Simulation summary

| Compound | Space group | Method | Result |
|---|---|---|---|
| CdMg2O4Zn | R-3m | SevenNet-0 (machine-learned potential) | C44 48.17 GPa; Poisson's ratio (Voigt–Reuss–Hill average) 0.332; polycrystalline longitudinal sound velocity 6.432 km/s; shear sound speed (polycrystalline) 3.228 km/s; θD from the mean sound velocity 487.9 K |
| BCo3NiY | P6/mmm | SevenNet-l3i5 (machine-learned potential) | C44 57.54 GPa; ω_max(Γ) of the simulation cell 609.2 cm^-1; mixing enthalpy with respect to P6/mmm YNi4B and P6/mmm YCo4B 10.98 meV atom⁻¹; Poisson's ratio (Voigt–Reuss–Hill average) 0.354; polycrystalline longitudinal sound velocity 5.702 km/s; shear sound speed (polycrystalline) 2.712 km/s |
| MgCdZnO3 | P3m1 | MACE-MPA-0+D3(BJ) (machine-learned potential) | C44 22.26 GPa; Poisson's ratio (Voigt–Reuss–Hill average) 0.380 |
| O6SnSr2Ti | P4/mmm | PBEsol | C44 95.24 GPa |
| Ge4Se3Te | R3m | PBEsol | C44 38.44 GPa; ω_max(Γ) of the simulation cell 142.9 cm^-1; mixing enthalpy with respect to R3m GeTe and R3m GeSe 20.74 meV atom⁻¹; Poisson's ratio (Voigt–Reuss–Hill average) 0.228; polycrystalline longitudinal sound velocity 3.859 km/s; shear sound speed (polycrystalline) 2.290 km/s |
| TaP | I41md | PBE | C44 116.2 GPa; Poisson's ratio (Voigt–Reuss–Hill average) 0.247; polycrystalline longitudinal sound velocity 5.795 km/s; shear sound speed (polycrystalline) 3.360 km/s; θD from the mean sound velocity 441.7 K |
| NiPd5 | P-3m1 | PET-OMat-S (machine-learned potential) | C44 41.23 GPa; Poisson's ratio (Voigt–Reuss–Hill average) 0.371; polycrystalline longitudinal sound velocity 4.476 km/s; shear sound speed (polycrystalline) 2.030 km/s; θD from the mean sound velocity 278.4 K |
| Cd3MgSe8Zn4 | P3m1 | PET-MAD-S 1.6 (machine-learned potential) | C44 17.20 GPa; ω_max(Γ) of the simulation cell 299.0 cm^-1; mixing enthalpy with respect to P3m1 CdZnSe2 and P3m1 MgZnSe2 0.097 meV atom⁻¹ |